DFT results

Formula, Symmetry, Case, Method, Result
B4 Dy1 Ni1, I4/mmm, -, r2SCAN, frequency of the highest optical mode at q = 0 neglecting LO–TO splitting 1139 cm⁻¹; minimum optical vibrational frequency 110 cm⁻¹; phonon ω_rms 559 cm⁻¹
ordered Hf0.5Ti0.5N, R-3m, -, G₀W₀@r2SCAN, τ_e at 2 eV (G₀W₀) 3.4 fs; λ_IMFP of electrons at an energy of 2 eV (G0W0) 1.3 nm; λ_IMFP of electrons at an energy of 5 eV (G0W0) 0.7 nm; inelastic lifetime τ of 2 eV holes in the G0W0 approximation 4.2 fs; inelastic mean free path (IMFP) of 2 eV holes from G₀W₀ 3.6 nm
Mg1 Na4 O6 W1, C2, -, r2SCAN, enthalpy of formation -2.3 eV per atom
Al1 N1 O1 Zn1, P4_12_12, -, r2SCANh, electronic part of the relative permittivity (ε_el) 4.52; min. optical phonon freq. (Γ point) 104 cm⁻¹; wavenumber of the highest vibrational mode at the Brillouin zone center with TO–LO splitting 791 cm⁻¹
Cs3 In1 Sb2, Immm, temperature: 300, HSE06, "maximum directional lattice thermal conductivity κ_lat at T = 300 K (BTE with HSE06 force constants) 0.27 W/m-K; direction-averaged LTC in the isotopically pure limit at 300 K (phonon BTE at the HSE06 level) 0.24 W/m-K; four-phonon scattering fraction for heat-carrying phonons at 300 K (BTE, HSE06) 16.9 %; phonon mean free path at 50% cumulative lattice thermal conductivity at 300 K (BTE, HSE06) 10.7 nm; 300 K lattice thermal conductivity (LTC) along a from the Peierls–Boltzmann equation using HSE06 0.23 W/m-K; BTE-calculated LTC along the b axis at 300 K using HSE06 0.22 W/m-K"
scandium polonide, Fm-3m, -, r2SCAN, enthalpy of formation -0.9 eV per atom
Ni5 O12 Ti3, R-3, -, r2SCAN+U, cell volume per atom 10 Å³ per atom
Be1 Br2 Se2 Zn2, P-42_1m, -, HSE06, cell volume per atom 33 Å³ per atom
HfSn2O4, P42/mbc, "temperature: 900, bands: hse06, carriers: holes, doping: 19", r2SCAN's bands fitted to HSE06's (with spin-orbit coupling), E_g of the adopted band structure in HSE06 with spin-orbit interaction 2.65 eV
Cu1 O2 Y1, Pnnm, -, r2SCAN+U, ρ_calc 5.77 g/cm3; energy relative to the most stable decomposition products 144 meV per atom
MgBe3, Pm-3m, -, PBEsol, ρ_calc 1.89 g/cm3; energy relative to the most stable decomposition products 445 meV per atom; DOS(E_F) 0.27 per eV per atom
MoHS, R3m, -, r2SCAN, G-modulus 24 GPa; Young's modulus 62 GPa